Simulation summary

compound  space group  system  method  remark  lowest stable charge [e]
GeSi3  P-4m2  Mg substituting for Ge, chemically ordered alloy  r²SCAN with HSE06 band edges  a charge may not be stable; this method missed its lab check  -2
3R-molybdenum disulfide  -  Ga substituting for Mo  r²SCAN+rVV10 with HSE06 band edges  a charge may not be stable; this method missed its lab check  -3
ferroelectric orthorhombic zirconia  -  interstitial Au atom  DD-RSH-CAM  a lower state may be missing; the carriers may be the host's own; a further charge may be stable; the guest may have taken a host atom's site; this method missed its lab check  -1
corundum (alumina)  -  interstitial Mo atom  DD-RSH-CAM  a lower state may be missing; this method missed its lab check  -4
ZnTe  F-43m  interstitial Mo  r²SCAN+rVV10 with HSE06 band edges  a lower state may be missing; a further charge may be stable  0.00
wurtzite beryllium oxide  P6_3mc  interstitial Mo atom  DD-RSH-CAM  a lower state may be missing; a further charge may be stable; this method missed its lab check  -4
PZT 50/50  R3m  interstitial F atom  r²SCAN with HSE06 band edges  a lower state may be missing; a further charge may be stable  -1
rhombohedral yttrium oxyfluoride  R-3m  W substituting for Y  r²SCAN with HSE06 band edges  a charge may not be stable; the carriers may be the host's own  -4
quartz (silica)  P3_221  Cu substituting for Si  DD-RSH-CAM  this method missed its lab check  -2
2H-WS2  P63/mmc  Al on W's site  DD-RSH-CAM  this method missed its lab check  -2
4H-silicon carbide  -  La substituting for C, Wyckoff 2b site, 4-fold coordinated by Si, mean neighbour distance 1.88 Å  r²SCAN with HSE06 band edges  this method missed its lab check  -1
wurtzite CdSe  P63mc  As on Cd's site  DFT-HSE06  a further charge may be stable  0.00
indium gallium zinc oxide  R3m  interstitial Al atom  r²SCAN with HSE06 band edges  a lower state may be missing; a further charge may be stable  2
zinc-blende aluminum phosphide  -  Ti substituting for Al  r²SCAN with HSE06 band edges  a charge may not be stable; this method missed its lab check  -1
β-silicon nitride  P6_3/m  interstitial P atom  DD-RSH-CAM  a lower state may be missing; a further charge may be stable; this method missed its lab check  -3
HZO  Cmmm  Ta substituting for Hf  DFT-HSE06  a charge may not be stable; the carriers may be the host's own; a further charge may be stable; this method missed its lab check  -3